Computed values

At the r²SCAN level, a (101) slab of FeNaS₂ in I4̄2d shows a surface energy γ of 0.47 J m⁻².
At the r2SCAN+U level, a (130) slab of Cu₂O₁₁Ta₄ in C222₁ shows a surface energy γ of 1.18 J m⁻².
At the r²SCAN level, a (110) slab of Be₂W in Fd3̄m shows a surface energy γ of 3.69 J m⁻².
According to r²SCAN, a (31̄2̄1) slab of molybdic oxide (MoO₃) in R3 has a surface energy γ of 0.48 J m⁻².